{"compound": "SrSn2Bi", "space_group": "Cmcm", "system": "(021) surface", "method": "r2SCAN+rVV10", "WF [eV]": 3.94}
{"compound": "Ni5Al4As2", "space_group": "P-3m1", "system": "(0001) facet, no spin", "method": "r2SCAN meta-GGA", "WF [eV]": 4.87}
{"compound": "Zr6ON2", "space_group": "Pnnm", "system": "(001) surface", "method": "r2SCAN meta-GGA", "WF [eV]": 3.04}
{"compound": "TaWMoAl", "space_group": "Pmmm", "system": "(0 1 2) facet", "method": "r2SCAN meta-GGA", "WF [eV]": 4.48}
{"compound": "D019 Co3Pt", "space_group": "P63/mmc", "system": "(20-21) facet", "method": "r2SCAN meta-GGA", "WF [eV]": 4.84}
{"compound": "Pr2PdSn6", "space_group": "Cmmm", "system": "(1 0 0) facet", "method": "r2SCAN meta-GGA", "WF [eV]": 4.02}
{"compound": "Fe2Rh3Pd", "space_group": "P4/mmm", "system": "(101) surface", "method": "r2SCAN meta-GGA", "WF [eV]": 4.36}
{"compound": "Pt6B", "space_group": "C2/c", "system": "(001) surface", "method": "r2SCAN meta-GGA", "WF [eV]": 5.69}